| compound | symmetry | system | theory | remark | result | expt. |
|---|---|---|---|---|---|---|
| PdNiGe<sub>2</sub>(100) surface | Pmn2<sub>1</sub>, No. 31 | film 3.5 angstroms in thickness | GGA-PBEsol | - | electronic DOS in a window of about ±0.2 eV centered on the Fermi energy 0.600 states/eV per atom | - |
| TiAu<sub>2</sub>MgGe<sub>2</sub>(11-20) surface | R3m, No. 160 | film 6.4 angstroms in thickness | RPBE | - | CBM depth below vacuum 4.22 eV | - |
| Zn<sub>2</sub>MgO<sub>3</sub>(110) surface | Cmc2<sub>1</sub>, No. 36 | film 9.7 angstroms in thickness | GGA-PBE | - | ionization potential 5.70 eV | - |
| Pb<sub>2</sub>TaScGe<sub>2</sub> | C2, No. 5 | - | LDA | - | computed band gap E<sub>g</sub> 0.00 eV | - |
| cubic InP(110) surface | F-43m, No. 216 | film 6.2 angstroms in thickness | r²SCAN | doubtful: it includes the strain energy of another functional's geometry | γ<sub>surf</sub> 0.77 J m-2 | surface energy = 0.86 J/m² (single crystal, (110) face, indentation bend fracture) |
| Cr3Si | Pm-3n | Ti substituting for Cr, 1 in 24 | LDA | - | electronic DOS in a window of about ±0.4 eV centered on the Fermi energy 0.653 states/eV per atom | - |
| β-HgS(110) surface | F-43m, No. 216 | film 18.7 angstroms in thickness | PBE+D3 | - | ionization potential 5.49 eV | HgS (phase not stated): ionisation energy = 5.9 eV (photoelectric threshold) |
| FeNi(001) surface | Cccm, No. 66 | film 6.2 angstroms in thickness | GGA-PBE | - | electronic DOS in a window of about ±0.2 eV centered on the Fermi energy 1.050 states/eV per atom; spin polarization ratio near the Fermi energy -62.93 %; maximum spin magnetic moment on a single atom 2.932 μ_B | - |
| Al<sub>3</sub>AgLa | I4mm, No. 107 | point defect Si<sub>Al</sub> (5-fold site), 1 out of 27 | r2SCAN+D3(BJ) | - | electronic DOS in a window of about ±0.4 eV centered on the Fermi energy 0.273 states/eV per atom | - |
| OsIrLi<sub>2</sub>O<sub>6</sub> | R-3, No. 148 | - | GGA-PBE | - | electronic DOS in a window of about ±0.4 eV centered on the Fermi energy 0.460 states/eV per atom | - |
| ZrHfP<sub>2</sub>Cl<sub>2</sub> | - | atomically thin sheet | HSE06@PBE | doubtful: the step to a band edge, which was taken from another method's bands, may not hold here | computed band gap E<sub>g</sub> 1.99 eV | - |
| In2GaPAs2 | P3m1 | (11-20) surface, 4.2 Å film | r²SCAN | doubtful: it includes the strain energy of another functional's geometry | γ<sub>surf</sub> 0.51 J m-2 | - |